* BaAg2SiTeSe3 (space group P1): r2SCAN+rVV10 EFG Vzz (Te) 36.6 ×10²¹ V/m², asymmetry parameter η of the Te EFG tensor 0.83
* C₁₄H₁₃AgBF₄N₅ (space group P-1, triclinic): r2SCAN+rVV10 EFG Vzz (Ag) -21.9 ×10²¹ V/m², asymmetry parameter η of the Ag EFG tensor 0.47, EFG Vzz (B) -0.051 ×10²¹ V/m², asymmetry parameter η of the B EFG tensor 0.78, B NQCC (absolute value) 0.050 MHz, maximum boron nuclear quadrupole resonance (NQR) frequency 0.027 MHz